Calculated properties

orthorhombic intermetallic MnNiZn₃Cd₃ [Amm2, no. 38] by PET-OMat-S (machine-learned potential) → ΔHf 0.07 eV atom⁻¹
A15 W3Si [Pm-3n] by WC → ΔHf -0.08 eV atom⁻¹